{"compound": "pristine (-111) facet of m-HfO2", "system": "surface Hf atom (bonded to 6 O, and to F of the adsorbate; 0.8 Å below the adsorbate-free surface's top heavy atom) beside intact adsorbed MoF6, adsorbed at a surface density of 0.76 × 10¹⁴ per cm²", "method": "HSE06 ΔSCF on r²SCAN+rVV10 geometries", "remark": "its lab check passed, but had no case like this; its calibration, in a metal, may not carry over; at best metastable, as a reacted form is lower; less sure for a transition metal in a compound", "core-level Hf 4f7/2 binding energy (from the vacuum level of the adsorbate-free surface, calibrated to one measured line) [eV]": 21.51}